Calculated properties

An O atom (neighbours Ga at 1.78 Å (which has 4 O), In at 1.97 Å (4 O); 2.92 Å from the defect) at an O vacancy (charge 0; the missing O was bonded to 2 In and 1 Ga; nearest metals In at 1.8 Å, Ga at 1.8 Å, In at 2.5 Å, Ga at 3.6 Å and Ga at 3.6 Å) in In-Ga-O in the amorphous phase (In:Ga at. ratio 1:2) was studied in LAK ΔSCF on r2SCAN geometries (remark: not checked against measurements; a learned potential made the glass), where its O 1s core-level shift (CLS) from the mean O binding energy in the pristine film equals -0.52 eV.

Within r2SCAN ΔSCF on HSE06 geometries, an O atom (bonded to 1 C at 1.18 Å; bonded to the added C; 2.0 Å into the amorphous SiO2 from the interface) at interstitial C (charge -1; spin moment 1 μB; 1.1 Å into the amorphous SiO2 from the interface) in a stack of SiO$_2$ on (1-100)-oriented SiC (4H polytype) (remark: atoms' shifts narrowly missed their lab check; one small model of the interface; the mean of any spin-split line; includes a wider rearrangement of the stack; atoms move off their sites) is found to have an O 1s CLS vs. the same atom with the defect absent of -0.11 eV.

Within r2SCAN ΔSCF, an O atom (of a hydroxyl; neighbours Zn at 2.01 Å (which has 5 O), Ga at 2.16 Å (5 O), In at 2.31 Å (5 O); H at 0.967 Å; 0.97 Å from the defect) at interstitial H (charge -1; as a hydroxyl; nearest metals Zn at 2.4 Å, In at 2.5 Å, In at 2.5 Å, Ga at 2.7 Å and Ga at 2.7 Å) in amorphous phase of In-Ga-Zn-O with 2:3:1 cation stoichiometry (remark: a learned potential made the glass; metals trap two of the electrons, and in HSE06 such forms are almost never as stable as charge +1; without the cell's charged background, about 0.2 eV higher per unit of positive charge) is found to have an O 1s core-level shift (CLS) from the mean O binding energy in the pristine film of 1.03 eV.

Within r2SCAN ΔSCF, an O atom (of a hydroxyl; neighbours In at 2.05 Å (which has 4 O), In at 2.18 Å (6 O); H at 0.978 Å; 0.98 Å from the defect) at interstitial H (charge -1; as a hydroxyl; nearest metals In at 2.7 Å, In at 2.7 Å, In at 2.9 Å, In at 3.3 Å and In at 3.3 Å) in In-Zn-O in the amorphous phase (In:Zn at. ratio 5:1) (remark: a learned potential made the glass; metals trap two of the electrons, and in HSE06 such forms are almost never as stable as charge +1; includes a lasting rearrangement of the glass; without the cell's charged background, about 0.2 eV higher per unit of positive charge) is found to have an O 1s core-level shift (CLS) from the mean O binding energy in the pristine film of 1.57 eV.

Within r2SCAN ΔSCF on HSE06 geometries, an O atom (bonded to 1 Si at 1.57 Å and 1 Hf at 2.00 Å with an angle of 152°; 3.1 Å from the defect's centre; 1.5 Å into the amorphous SiO2 from the interface) at an O vacancy with added 2 H (charge -2; 1.2 Å into the monoclinic HfO2 from the interface) in a stack of monoclinic HfO$_2$(001)/amorphous SiO$_2$ stack (remark: atoms' shifts narrowly missed their lab check; one small model of the interface) is found to have an O 1s CLS vs. the same atom with the defect absent of -0.69 eV.

Within r2SCAN ΔSCF on r2SCAN+rVV10 geometries, an O atom (in C3NiO3; bonded to C; one of 3 alike) of the adsorbed product of the step Ni(CO)4 → Ni(CO)3* + CO on surface-hydroxylated (0001) α-Al$_2$O$_3$ (areal density of bridging OH = 15.3 nm⁻²) (adsorbed at an areal density of 0.73/nm²) (remark: not checked against measurements; the product may have lower forms; less sure, as electrons probably drifted into a level that the hole pulls down) is found to have a ΔBE(O 1s) vs. O bonded to C in Ni(CO)$_4$(g) of -2.14 eV and a final-state contribution to the O 1s core-level shift relative to O bonded to C in gas-phase Ni(CO)$_4$ of -1.00 eV.

An O atom (bonded to 1 H at 1.03 Å and 3 Ga at 1.92 to 2.17 Å; bonded to the added H; 5.6 Å into the β-Ga2O3 from the interface) at an O vacancy with added 2 H (charge +4; 2.5 Å into the β-Ga2O3 from the interface) in a stack of amorphous Al2O3 on β-Ga2O3(-201) was studied in r2SCAN ΔSCF on HSE06 geometries (remark: atoms' shifts narrowly missed their lab check; one small model of the interface; the glass has partly ordered; includes a wider rearrangement of the stack; atoms move off their sites; the passivant doesn't stay bonded at the defect), where its O 1s core-level shift relative to the mean line in defect-free β-Ga$_2$O$_3$ equals 2.83 eV.

Within HSE06 ΔSCF on r2SCAN geometries, an O atom (neighbours In at 2.01 Å (which has 5 O), In at 2.11 Å (5 O), In at 2.19 Å (5 O); 2.63 Å from the defect) at an O vacancy (charge +2; the missing O was bonded to 3 In and 1 Ga; nearest metals In at 2.3 Å, In at 2.4 Å, Ga at 2.4 Å, In at 2.5 Å and Ga at 3.7 Å) in amorphous phase of In-Ga-Zn-O with 3:2:1 cation stoichiometry (remark: not checked against measurements; a learned potential made the glass; without the cell's charged background, about 0.2 eV higher per unit of positive charge) is found to have an O 1s core-level shift (CLS) from the mean O binding energy in the pristine film of 0.34 eV.

Within HSE06 ΔSCF on r2SCAN geometries, an O atom (neighbours Ga at 1.80 Å (which has 4 O), In at 2.05 Å (5 O), Zn at 2.08 Å (5 O); 2.51 Å from the defect) at an O vacancy holding two H (charge 0; as two H on metals; the missing O was bonded to 1 Ga and 3 Zn; nearest metals Zn at 1.9 Å, Zn at 2.0 Å, Zn at 2.5 Å, Ga at 3.2 Å and Zn at 3.3 Å) in amorphous phase of In-Ga-Zn-O with 2:1:3 cation stoichiometry (remark: not checked against measurements; a learned potential made the glass) is found to have an O 1s core-level shift (CLS) from the mean O binding energy in the pristine film of -0.43 eV.

Within LAK ΔSCF on r2SCAN geometries, an O atom (neighbours Ga at 1.87 Å (which has 4 O), Zn at 1.96 Å (4 O), Zn at 2.04 Å (5 O), Zn at 2.08 Å (4 O)) in amorphous phase of In-Ga-Zn-O with 5:1:3 cation stoichiometry (quenched structure 5, no defects) (remark: not checked against measurements; a learned potential made the glass) is found to have an O 1s core-level shift (CLS) from the mean O binding energy in the pristine film of 0.70 eV.

An O atom (bonded to 3 Al at 1.78 to 1.87 Å; 2.9 Å from the defect's centre; 2.3 Å into the amorphous Al2O3 from the interface) at a Ga dangling bond (backed by two As and one O) with added OH (charge 0; 0.2 Å into the amorphous Al2O3 from the interface) in a stack of Al$_2$O$_3$ on In$_{0.5}$Ga$_{0.5}$As(001) (cation-term.) was studied in r2SCAN ΔSCF on HSE06 geometries (remark: atoms' shifts narrowly missed their lab check; one small model of the interface; the alloy is an ordered stand-in), where its O 1s core-electron binding energy shift (ΔCEBE), zeroed at the interior average of the amorphous Al$_2$O$_3$ film without the defect equals -0.08 eV.

Within HSE06 ΔSCF, an O atom (bonded to 3 Si at 1.73 to 1.84 Å; 4.6 Å from the defect's centre; 0.7 Å into the amorphous Si4O5N2 from the interface) at an O vacancy (charge +1; spin moment 1 μB; 4.7 Å into the amorphous Si4O5N2 from the interface) in a stack of (001)Si/Si$_4$O$_5$N$_2$ structure (remark: atoms' shifts narrowly missed their lab check; one small model of the interface; the mean of any spin-split line; atoms move off their sites; a bond of the stack has broken) is found to have an O 1s core-electron binding energy shift (ΔCEBE), zeroed at the interior average of the amorphous Si$_4$O$_5$N$_2$ film without the defect of 1.66 eV.